Calculations on oxygen-deficient monoclinic HfO2 (P21/c) with La at a cation fraction of 6.25%, compensating vacancies at 1.56% of the oxygen positions and plane-by-plane dopant filling of contiguous cation planes normal to the polar cell's b axis (Hf30La2O63 supercell, zero stress) with HSE06 on r2SCAN+rVV10 geometries (remark: not checked against measurements) yield a ΔE vs. Pca2_1 of -43.9 meV per formula unit.